Computed values

FeTa3O6F6 (P-1) / r2SCAN meta-GGA / net magnetization 0.00 μB per atom
orthorhombic Ba$_2$Fe$_2$O$_5$ (dibarium ferrite) (Ama2) / HSE06 hybrid DFT / net magnetization 0.00 μB per atom
orthorhombic barium hafnium selenide BaHfSe$_3$ (Pnma) / r2SCAN+rVV10 / net magnetization 0.00 μB per atom
W4O11I2 (C2/c) / r2SCANh / net magnetization 0.00 μB per atom
monoclinic Ba$_3$ScRhBi$_4$ intermetallic (C2/m) / r2SCAN meta-GGA / net magnetization 0.00 μB per atom
rhombohedral gallium aluminum arsenide Ga$_6$AlAs$_7$ (R3) / r2SCAN meta-GGA / net magnetization 0.00 μB per atom
strontium lanthanum scandium nitride Sr3LaScN4 (P-1, no. 2) / r2SCAN+rVV10 / net magnetization 0.00 μB per atom
monoclinic lead lanthanum tungsten oxide PbLa$_3$W$_4$O$_{14}$ (C2/m) / r2SCAN+U / net magnetization 0.32 μB per atom